DFT results

At the DFT (PBE) level, La2Be3P4 (P-6m2) shows a theoretical VBM–CBM gap of 0.00 eV.
According to PET-OMat-S (machine-learned potential), Ge7C (P3m1) has a bulk modulus K of 66 GPa.